Simulation summary

At the hybrid DFT (HSE06) level, the F-Hf pair (F<sub>O</sub>–Hf<sub>La</sub>) in hexagonal lanthanum oxide (charge -1, spin 1/2, on the O site with 6 La at a mean 2.73 Å, about C1 symmetry, nucleus: La with 6 O at 2.35 to 2.91 Å and 1 F at 2.76 Å, with the most spin) (remark: the cell is far too small for this state; the isotropic part lacks core polarization) shows a lanthanum-139 principal hyperfine constant closest to zero of 29.5 MHz, a ¹³⁹La A-tensor principal component (intermediate in magnitude) of 29.8 MHz and a principal ¹³⁹La hyperfine coupling of largest magnitude of 55.8 MHz.